Calculated properties

Calculations on polar orthorhombic (Pca21) HfO2 with Fe on 6.25% of the cation sites and compensating vacancies on 1.56% of the O sites (stress-free, Hf30Fe2O63 SQS supercell, one configuration) with r2SCAN+rVV10 yield an effective coordination number of Fe of 5.4, a mean bond length of Fe of 2.043 Å, an effective coordination number of Hf of 6.7, a mean bond length of Hf of 2.126 Å, an effective coordination number of O of 3.4 and a mean bond length of O of 2.121 Å.
Calculations on polar orthorhombic (Pca21) Hf0.5Zr0.5O2 with Fe on 6.25% of the cation sites and compensating vacancies on 1.56% of the O sites (stress-free, Hf15Zr15Fe2O63 SQS supercell, one configuration) with r2SCAN+rVV10 yield an effective coordination number of Fe of 5.3, a mean bond length of Fe of 2.036 Å, an effective coordination number of Hf of 6.7, a mean bond length of Hf of 2.126 Å, an effective coordination number of Zr of 6.7 and a mean bond length of Zr of 2.141 Å.